| Formula | Symmetry | System | Theory | Remark | Result |
|---|---|---|---|---|---|
| amorphous HfO2 | - | one Kr atom, at one cell's bottleneck, in a ring of 5 Hf and 5 O atoms, centred 0.69 Å from the nearest atom of the undisturbed glass, closest contact Kr to Hf 2.53 Å | r²SCAN+rVV10 | not checked against measurements; a learned potential made the glass; bonds of the glass change; a lower path may be missing | permeation barrier (highest point on the lowest-barrier path through the glass, relative to the free gas) 6.56 eV; energy barrier for diffusion along the easiest path through the glass (highest point minus lowest-energy site) 5.28 eV; ΔZPE (permeation barrier) 0.03 eV |
| gas-phase dissociation Ge(O)Me⁻ → GeMe⁻ + O | - | - | ωB97M-V//ωB97X-D3(BJ) | not checked against measurements | E_diss at 0 K 5.91 eV |
| TiSi2 (titanium disilicide) | Cmcm | F trapped at a vacancy of Ti, F next to 1 Si, host Si displaced off the lattice sites, including the vacancy's formation, F taken from HF with release of H2, removed Ti referred to the pure element | RPBE on rescaled r²SCAN geometries | not checked against measurements | solution energy without ZPE correction 4.26 eV; solution energy E_sol with r²SCAN ZPE 4.21 eV |
| wurtzite GaN with Gd on 8.33% of the cation sites | - | (0001) film at +2% biaxial strain, one quasi-random Ga44Gd4N48 cell | r²SCAN+rVV10 | not checked against measurements | static dielectric constant perpendicular to c at fixed strain 10.87; static dielectric constant along c at fixed strain 12.07 |
| bare Cu(111) | - | reaction [C4H9O3P]H* + RuO4 → [C4H9O3P]ORuO2(OH)* at a full inhibitor layer of butylphosphonic acid (bound by BuPO3H2 → PC4H10O3* + ½ H2; 5.4 per nm²), 1.48 nm² cell | optB88-vdW//r²SCAN+rVV10 | not checked against measurements | ΔE‡ relative to the separated reactants 0.57 eV; energy of the adsorbed products relative to the separated reactants -1.28 eV |
| polar orthorhombic (Pca21) ZrO2 with Ni on 9.38% of the cation sites and compensating vacancies on 4.69% of the O sites | - | stress-free, one quasi-random Zr29Ni3O61 cell, single domain, axis 1 the long one and 3 along the polarization as counted from fluorite | PBEsol | not checked against measurements | elastic constant C44 49 GPa; elastic constant C55 59 GPa; elastic constant C66 70 GPa |
| organosilicate glass (SiCOH) with CH3/Si = 2/3 (Si27C18O45H54 model) | - | one H2 molecule, single-cell bottleneck, center-to-nearest-atom distance 1.9 Å in the pristine glass, closest gas–glass approach 2.34 Å between H and H | r²SCAN+rVV10 | the glass is a bond-switching model | hop length 4.3 Å; maximum net host-atom displacement Δr_max for the jump 0.2 Å; diffusion barrier of that individual hop from its less stable site, with coarser settings 0.07 eV; Em of that single hop from its lower-energy site (coarser settings) 0.13 eV |
| the Σ21 (4-21)[11-2] symmetric tilt grain boundary in fcc Rh | - | - | r²SCAN + Landauer transport | this method missed its lab check | specific resistance 0.316 fΩ m²; 1 − T̄ (T̄ = mean electron transmission probability) 42.6 %; specific Landauer conductance (per unit area) 1.347 ×10¹⁵ S/m² |
| TaN (tantalum nitride) | P-6m2 | Cu diffusion by exchange with a vacancy, N-site substitutional–vacancy pair, vacancy also on the N site | RPBE on r²SCAN geometries | the same calculation in r2SCAN missed its lab check; may not be converged with the cell's size | diffusion activation energy at constant vacancy concentration 2.12 eV |
| diamond cubic Si | Fd-3m | interstitial Sc, charge +1, spin 1, about C3v symmetry, nucleus: Si with 4 Si at 2.31 to 2.44 Å and 1 Sc at 2.55 Å, 2.55 Å from the atom with the most spin | PBEsol on HSE06 geometries | the ground state is unsure | local spin population from Voronoi analysis 0.046 electrons |
| Mn–Y pair (neutral atoms, isolated) | - | state: lowest found, energy reference: free atoms | scalar-relativistic r²SCAN | not checked against measurements | energy relative to the separated atoms at R = 0.6 Å 905.4 eV; energy relative to the separated atoms at R = 0.7 Å 527.3 eV; energy relative to the separated atoms at R = 0.8 Å 299.7 eV; energy relative to the separated atoms at R = 0.9 Å 173.0 eV; energy relative to the separated atoms at R = 1 Å 102.5 eV; energy relative to the separated atoms at R = 1.1 Å 61.64 eV |
| the gas-phase dissociation CH2FCH=CH2⁺ → CHFCHCH2 + H⁺ | - | parent molecule: 3-fluoropropene | ωB97M-V//ωB97X-D3(BJ) | not checked against measurements | E_diss at 0 K 7.19 eV |